Calculated properties

Within DFT-PBE, Ti3GaB2 (space group P2/m, monoclinic) is found to have a theoretical density of 5.06 g cm⁻³, an energy above the convex hull of competing phases of 64 meV atom⁻¹, a cohesive energy of 5.83 eV/atom and a N(EF) of 0.52 per eV per atom.
Within r²SCAN+rVV10, Ca2EuPbO (space group P4/mmm, tetragonal) is found to have a theoretical density of 6.46 g cm⁻³, an energy above the convex hull of competing phases of 24 meV atom⁻¹, a cohesive energy of 4.31 eV/atom and a N(EF) of 0.06 per eV per atom.
Sc2Be3Zn (space group P63/mmc) was studied in DFT-r2SCAN, where its theoretical density equals 3.66 g cm⁻³, its energy above the convex hull of competing phases equals 99 meV atom⁻¹, its cohesive energy equals 3.65 eV/atom and its N(EF) equals 0.57 per eV per atom.
Within r²SCAN+U, MgNiF5 (space group P-1, triclinic) is found to have a theoretical density of 3.82 g cm⁻³ and an energy above the convex hull of competing phases of 57 meV atom⁻¹.
Within DFT-r2SCAN, Rb2CuMo2Br9 (space group R3m, rhombohedral) is found to have a theoretical density of 4.15 g cm⁻³, an energy above the convex hull of competing phases of 61 meV atom⁻¹ and a cohesive energy of 3.10 eV/atom.
Within PBE+U, FeVO(PO4) (space group C2/c, monoclinic) is found to have a theoretical density of 3.90 g cm⁻³.
Ca2MnO3 (space group Fddd, orthorhombic) was studied in r²SCAN+U, where its theoretical density equals 3.96 g cm⁻³ and its energy above the convex hull of competing phases equals 22 meV atom⁻¹.
NiMnF6 (space group R-3, rhombohedral) was studied in r²SCAN+rVV10, where its theoretical density equals 4.37 g cm⁻³, its energy above the convex hull of competing phases equals -85 meV atom⁻¹ and its cohesive energy equals 4.27 eV/atom.
Cu3Au-type ZrIr3 was studied in DFT-PBE, where its theoretical density equals 17.63 g cm⁻³, its energy above the convex hull of competing phases equals -216 meV atom⁻¹, its cohesive energy equals 7.79 eV/atom and its N(EF) equals 0.73 per eV per atom.
Li4OsO6 (space group C2/m) was studied in DFT-PBE, where its theoretical density equals 4.83 g cm⁻³, its energy above the convex hull of competing phases equals 9 meV atom⁻¹ and its cohesive energy equals 4.64 eV/atom.
Within DFT-r2SCAN, lanthanum aluminum germanide (LaAlGe) (space group I4_1md, tetragonal) is found to have a theoretical density of 5.60 g cm⁻³, an energy above the convex hull of competing phases of -77 meV atom⁻¹, a cohesive energy of 4.60 eV/atom and a N(EF) of 0.12 per eV per atom.
Y3C2 (space group P-3m1, trigonal) was studied in DFT-r2SCAN, where its theoretical density equals 4.54 g cm⁻³, its energy above the convex hull of competing phases equals 10 meV atom⁻¹, its cohesive energy equals 5.94 eV/atom and its N(EF) equals 0.32 per eV per atom.
LaCoSn (space group Pnma) was studied in DFT-r2SCAN, where its theoretical density equals 7.56 g cm⁻³, its energy above the convex hull of competing phases equals 143 meV atom⁻¹, its cohesive energy equals 4.44 eV/atom and its N(EF) equals 0.44 per eV per atom.
Within DFT-r2SCAN, Tl3SeF (space group Cmcm, orthorhombic) is found to have a theoretical density of 8.63 g cm⁻³, an energy above the convex hull of competing phases of 79 meV atom⁻¹ and a cohesive energy of 2.88 eV/atom.
α-manganese sulfate was studied in r²SCAN+U, where its theoretical density equals 3.61 g cm⁻³. In experiments on MnSO4 (Cmcm), the density is 3.47 g/cm³ (α, X-ray density, from lattice constants).
Within r²SCAN+rVV10, strontium nitride bromide (Sr2NBr) (space group P-3m1, trigonal) is found to have a theoretical density of 4.65 g cm⁻³, an energy above the convex hull of competing phases of 44 meV atom⁻¹ and a cohesive energy of 4.06 eV/atom.
Ag2HgO2 (space group P43212) was studied in r²SCAN+rVV10, where its theoretical density equals 9.51 g cm⁻³, its energy above the convex hull of competing phases equals -16 meV atom⁻¹ and its cohesive energy equals 2.85 eV/atom.
Na3CrO4(O2)2 (space group P2, monoclinic) was studied in DFT-PBE, where its theoretical density equals 2.08 g cm⁻³, its energy above the convex hull of competing phases equals 36 meV atom⁻¹, its cohesive energy equals 4.01 eV/atom and its N(EF) equals 0.20 per eV per atom.
Within r²SCAN+U, Na2WTcO6 (space group C2/m, monoclinic) is found to have a theoretical density of 6.24 g cm⁻³ and an energy above the convex hull of competing phases of 17 meV atom⁻¹.
CsAl2F7 (space group Cmcm, orthorhombic) was studied in r²SCAN+rVV10, where its theoretical density equals 3.89 g cm⁻³, its energy above the convex hull of competing phases equals 15 meV atom⁻¹ and its cohesive energy equals 5.22 eV/atom.
Na2SnO2 (space group P212121) was studied in DFT-r2SCAN, where its theoretical density equals 4.00 g cm⁻³, its energy above the convex hull of competing phases equals 45 meV atom⁻¹ and its cohesive energy equals 3.77 eV/atom.
Within DFT-PBE, Cs2NaGaSb2 (space group Ibam, orthorhombic) is found to have a theoretical density of 4.30 g cm⁻³, an energy above the convex hull of competing phases of -32 meV atom⁻¹ and a cohesive energy of 2.22 eV/atom.
Within DFT-r2SCAN, copper ferrite (CuFe2O4) (space group I-4, tetragonal) is found to have a theoretical density of 4.36 g cm⁻³, an energy above the convex hull of competing phases of 152 meV atom⁻¹ and a cohesive energy of 4.78 eV/atom. In experiments on CuFe2O4 (phase not stated), the density is 5.42 g/cm³ (X-ray density).
Within r²SCAN+rVV10, SrZn2N2 (space group P-3m1) is found to have a theoretical density of 6.17 g cm⁻³, an energy above the convex hull of competing phases of -42 meV atom⁻¹ and a cohesive energy of 3.47 eV/atom.
Within DFT-r2SCAN, Ag5Cd2O6 (space group P-31m, trigonal) is found to have a theoretical density of 7.57 g cm⁻³, an energy above the convex hull of competing phases of 118 meV atom⁻¹, a cohesive energy of 2.95 eV/atom and a N(EF) of 0.65 per eV per atom.
Within DFT-r2SCAN, LuCuSn (space group F-43m, cubic) is found to have a theoretical density of 9.31 g cm⁻³, an energy above the convex hull of competing phases of -117 meV atom⁻¹, a cohesive energy of 4.45 eV/atom and a N(EF) of 0.13 per eV per atom.
Hf2Hg (space group I4/mmm, tetragonal) was studied in DFT-r2SCAN, where its theoretical density equals 14.35 g cm⁻³, its cohesive energy equals 4.56 eV/atom and its N(EF) equals 0.70 per eV per atom.
Within r²SCAN+rVV10, PdBr2 (space group C2/m) is found to have a theoretical density of 5.50 g cm⁻³ and a cohesive energy of 2.84 eV/atom. Experimentally, PdBr2 (P21/c) has a cohesive energy of 2.47 eV per atom (heats of formation). Experimentally, PdBr2 (monoclinic P2_1/c, P21/c) has a density of 5.38 g/cm³.
α-strontium (NM calculation) was studied in DFT-HSE06, where its theoretical density equals 2.54 g cm⁻³. Measurements on Sr (α, fcc, Fm-3m) find a density of 2600 kg/m³ (293 K).
Within DFT-r2SCAN, Ba2CoRuO6 (space group I4/mmm, tetragonal) is found to have a theoretical density of 6.84 g cm⁻³, an energy above the convex hull of competing phases of 47 meV atom⁻¹ and a cohesive energy of 5.26 eV/atom.
Within DFT-r2SCAN, BaGaGe (space group P6_3/mmc, hexagonal) is found to have a theoretical density of 5.56 g cm⁻³, an energy above the convex hull of competing phases of -21 meV atom⁻¹, a cohesive energy of 3.57 eV/atom and a N(EF) of 0.45 per eV per atom.
Within DFT-r2SCAN, SrCu2Ge2 (space group I4/mmm, tetragonal) is found to have a theoretical density of 6.49 g cm⁻³, a cohesive energy of 3.87 eV/atom and a N(EF) of 0.31 per eV per atom.